Task: estimate the PBEsol result for RuCuAl2 (space group Cmmm).
Answer: calculated energy band gap 0.00 eV